Simulation summary

Compound & Symmetry & Method & Remark & Result \\
\hline
Cd3InGa2Sb3S3 & Cm, No. 8 & PBEsol & - & bulk modulus 52 GPa \\
AuRhCu2 & P4/mmm & HISS & doubtful: it relaxed to a cell whose proportions differ from the given one's by over 8% & elastic constant C13 160.7 GPa; elastic constant C33 178.4 GPa; elastic constant C44 104.7 GPa; Poisson's ratio (Hill average) 0.370; longitudinal speed of sound in a polycrystal 4.222 km/s; transverse speed of sound in a polycrystal 1.917 km/s \\